DFT results

GGA-PBEsol gives NaRa2O6Cl in Fm-3m a volume of 13.6 Å³ per atom.

r²SCAN gives Hg2SnSiAs4 in I-4 (+2% biaxial strain in the (001) plane, other dimensions held) an energy relative to the unstrained cell of 8.346 meV/atom and a mean in-plane stress, positive in tension of 2.421 GPa.

PET-OMat-S (machine-learned potential) gives AgSb in I4_1/amd a volume of 23.1 Å³ per atom.

TM predicts that Cu3Au-type ZrPt3 has a density of states within about 0.4 eV of the Fermi level of 0.289 states/eV per atom.

r²SCAN gives CuAu2BiIn in P3m1 (remark: without LO-TO splitting) a highest zone-center phonon frequency of 148 cm⁻¹.

optB88-vdW gives ScKSe2 in R3m (remark: doubtful: it includes the strain energy of another functional's geometry) a formation energy of -1.70 eV per atom.

PET-OMat-S (machine-learned potential) gives SrTbZn2Ga2 in P-3m1 a shear modulus (Hill average) of 32.38 GPa, a Young's modulus (Hill average) of 78.40 GPa, an elastic constant C11 of 118.8 GPa, an elastic constant C12 of 18.06 GPa, an elastic constant C13 of 21.82 GPa and an elastic constant C33 of 61.88 GPa.

Experimentally, NbSe2 (P63/mmc) at ambient pressure has a density of 6.3 g/cm³. GGA-PBEsol predicts that NbSe2 in P42/mnm (at 2.5 GPa) has a lattice constant a of 6.279 Å, a lattice constant c of 3.372 Å, a density of 6.267 g/cm³, a mean distance to the nearest neighbour of 2.516 Å and a mean distance from the Se site to its 3 nearest neighbours of 2.535 Å.